DFT results

Formula & Space group & System & Functional & Remark & Result \\
\hline
monoclinic ZrO2 & P21/c & interstitial H, charge 0, spin 1/2, about C1 symmetry, nucleus: Zr with 7 O at 2.05 to 2.29 Å, 3.32 Å from the atom with the most spin & r2SCAN on HSE06 geometries & not checked against measurements; this charge is never the stable one & e²qQ/h (⁹¹Zr) -21.5 MHz \\
HfZrO4 & Pc & vacancy of Zr, polar orthorhombic phase, Hf and Zr in alternate (001) planes, charge -3, spin 1/2, about C1 symmetry, nucleus: Zr with 7 O at 2.03 to 2.28 Å, 3.2 Å from the atom with the most spin & PBEsol on HSE06 geometries & this charge is never the stable one & e²qQ/h (⁹¹Zr) -20.3 MHz; net spin within the atom's Voronoi cell -0.003 electrons \\